DFT results

HSE06 on r2SCAN geometries run on In-Ga-O in the amorphous phase (In:Ga at. ratio 1:1), In atom (bonded to 6 O; 2.38 Å from the defect) at interstitial H (charge -1; as a hydroxyl; nearest metals In at 2.4 Å, In at 2.5 Å, Ga at 2.8 Å, In at 2.9 Å and In at 3.0 Å) (remark: such values missed their lab check, which had only other elements; a learned potential made the glass; it may ionize in a larger cell; metals trap two of the electrons, and in HSE06 such forms are almost never as stable as charge +1; includes a lasting rearrangement of the glass) finished: nuclear quadrupole interaction constant C_Q(¹¹⁵In) = -144 MHz
r2SCAN with semicore states run on amorphous InGaZnO4 of low density (5.53 g/cm³), In atom (bonded to 5 O at 2.10 to 2.27 Å), defect-free, quenched sample 4 (remark: such values missed their lab check, which had only other elements; a learned potential made the glass) finished: nuclear quadrupole interaction constant C_Q(¹¹⁵In) = 292 MHz
r²SCAN run on amorphous multicomponent oxide with In, Ga and Zn cations in a mole ratio of 2:3:1, In atom (bonded to 5 O; 3.90 Å from the defect) at an O vacancy holding two H (charge 0; as two H on metals; the missing O was bonded to 1 In and 2 Ga; nearest metals Ga at 1.8 Å, In at 2.1 Å, Ga at 2.5 Å, Zn at 3.3 Å and Ga at 3.4 Å) (remark: such values missed their lab check, which had only other elements; a learned potential made the glass) finished: nuclear quadrupole interaction constant C_Q(¹¹⁵In) = 214 MHz, electric-field-gradient (EFG) asymmetry η = 0.38
HSE06 on r2SCAN geometries run on amorphous multicomponent oxide with In, Ga and Zn cations in a mole ratio of 4:2:3, In atom (bonded to 6 O; 3.21 Å from the defect) at interstitial H (charge -1; as H on metal; nearest metals Zn at 1.7 Å, In at 2.0 Å, Zn at 2.4 Å, Ga at 3.2 Å and In at 3.2 Å) (remark: such values missed their lab check, which had only other elements; a learned potential made the glass; usually not the lowest form at this charge) finished: nuclear quadrupole interaction constant C_Q(¹¹⁵In) = -163 MHz